SnHgCu2Se4 [P-421m, #113]
functional: r2SCAN with spin-orbit coupling
r2SCAN momentum separation of the Weyl points (WPs) lying closest to E_F: 0.00 Å⁻¹